Simulation summary

According to TPSS, WSe3 (P6/mmm) (remark: doubtful: it includes the strain energy of another functional's geometry) has an energy relative to the P-421m phase of 146.6 meV per atom.